First-principles data

At the r2SCAN+rVV10 level, tetragonal Rb4VSe4 [P4_2/nmc, #137] shows an electron DOS mass mde of 9.4 m0, a conduction-band effective DOS at 300 K of 7.2e+20 cm^-3, an energy separation to the next conduction band of the same spin of 0.00 eV, an energy separation to the opposite-spin conduction band minimum of 0.81 eV, a mh of 10 m0 and a hole density-of-states effective mass of 5.0 m0.

At the r2SCAN+U level, trigonal CaMnTeO6 [P-31c, #163] shows an electron DOS mass mde of 14 m0, a conduction-band effective DOS at 300 K of 1.3e+21 cm^-3, an energy separation to the next conduction band of the same spin of 0.00 eV, a mh of 7.6 m0, a hole density-of-states effective mass of 6.9 m0 and an effective valence band density of states (300 K) of 4.6e+20 cm^-3.